First-principles data

According to DFT (r2SCAN), YLu2Sc3Pd6 [Immm] has a length of lattice vector a of 4.772 Å, a b of 6.736 Å, a lattice parameter c of 14.32 Å, a density of 8.745 g/cm3, a nearest-neighbor distance averaged over all atoms of 2.886 Å and a mean interatomic distance between lutetium and its 8 nearest neighbouring atoms of 2.904 Å.